Simulation summary

Task: estimate the r2SCAN result for beta-Ag₂Se(101) surface (top layer 2 Ag, then Ag).
Answer: scalar surface stress ½ Tr f (positive if tensile) 0.3 N/m

Task: estimate the DD-RSH-CAM result for hydrogen at an interstitial site in baddeleyite-type TaON.
Answer: transition level ε(+1/-1) measured from the VBM 3.05 eV and transition level ε(+1/-1) measured down from the CBM 0.34 eV